Within optB86b-vdW, In substituting for Al in V6AlSn in Pm-3 (1 in 4) is found to have a density of states within about 0.4 eV of the Fermi level of 1.391 states/eV per atom.
A Zn substitutional on Al in orthorhombic PtPdAl in Pnma (on 1 of 8 sublattice sites) was studied in SG4, where its density of states within about 0.4 eV of the Fermi level equals 0.349 states/eV per atom.
A Ga substitutional on Zn in trigonal Ca3Cu2Zn2Sb4 in P-3m1 (on 1 of 6 sublattice sites) was studied in HSE06, where its density of states within about 0.4 eV of the Fermi level equals 0.109 states/eV per atom.
A Br substitutional on Se (site 1 of 3) in trigonal TaSn2S3Se3 in P3m1 (8.33% Br doping) was studied in rVV10, where its density of states within about 0.4 eV of the Fermi level equals 0.386 states/eV per atom.